Computed values

- Li2HgBr4 (space group P-42m), neutral vacancy on the bromine sublattice (VBr), simulation box of 28 atoms: DFT-r2SCAN mean outward shift of the defect site's first shell of neighbours 0.249 Å, largest shift of a host atom 0.568 Å
- Ga2AlP3 (space group Cm), neutral vacancy on the phosphorus sublattice (VP) (site 4 of 6), simulation box of 36 atoms: DFT-r2SCAN mean outward shift of the defect site's first shell of neighbours -0.169 Å, largest shift of a host atom 0.291 Å
- Ta3RuSe8 (space group Cm), neutral vacancy on the tantalum sublattice (VTa) (site 1 of 2), simulation box of 24 atoms: r2SCAN+rVV10 mean outward shift of the defect site's first shell of neighbours -0.117 Å, largest shift of a host atom 0.443 Å
- Ag2CuSiS4 (space group I-4), neutral vacancy on the copper sublattice (VCu), simulation box of 32 atoms: DFT-r2SCAN mean outward shift of the defect site's first shell of neighbours -0.044 Å, largest shift of a host atom 0.123 Å
- ZnN2O6 (space group Pa-3), neutral Zn vacancy, 36-atom cell: DFT-r2SCAN mean outward shift of the defect site's first shell of neighbours 0.099 Å, largest shift of a host atom 0.122 Å
- TiMoAl4 (space group I-4m2), neutral Al vacancy (next to 8 Al and 4 Mo), 48-atom cell: DFT-r2SCAN mean outward shift of the defect site's first shell of neighbours -0.034 Å, largest shift of a host atom 0.096 Å
- Sr3ScTa2O9 (space group P-3m1), neutral vacancy on the strontium sublattice (VSr) (site 2 of 2), simulation box of 30 atoms: DFT-r2SCAN mean outward shift of the defect site's first shell of neighbours 0.059 Å, largest shift of a host atom 0.127 Å
- CaSc2MoO6 (space group R3), neutral antisite scandium on the molybdenum sublattice (ScMo), simulation box of 40 atoms: DFT-r2SCAN mean outward shift of the defect site's first shell of neighbours 0.067 Å, largest shift of a host atom 0.107 Å
- MgZnHfO4 (space group Imma), neutral antisite magnesium on the hafnium sublattice (MgHf), simulation box of 28 atoms: DFT-r2SCAN mean outward shift of the defect site's first shell of neighbours 0.020 Å, largest shift of a host atom 0.093 Å
- MnIn2HfO6 (space group R3), neutral antisite hafnium on the manganese sublattice (HfMn), simulation box of 40 atoms: DFT-r2SCAN mean outward shift of the defect site's first shell of neighbours -0.134 Å, largest shift of a host atom 0.815 Å
- Tl2Cu2SnSe4 (space group Fmm2), neutral vacancy on the selenium sublattice (VSe) (site 1 of 2), simulation box of 36 atoms: DFT-r2SCAN mean outward shift of the defect site's first shell of neighbours 0.301 Å, largest shift of a host atom 0.784 Å
- Cd3Hg3Zn2Se8 (space group Cmm2), neutral vacancy on the mercury sublattice (VHg) (site 1 of 2), simulation box of 32 atoms: DFT-r2SCAN mean outward shift of the defect site's first shell of neighbours -0.217 Å, largest shift of a host atom 0.234 Å